With SevenNet-l3i5 (machine-learned potential), we obtain for Nb6C2ON3 (Cm) (-1.2% biaxial strain in the (001) plane) an E(ε) − E(0) of 4.084 meV per atom and a mean biaxial stress (tension positive) of -4.612 GPa.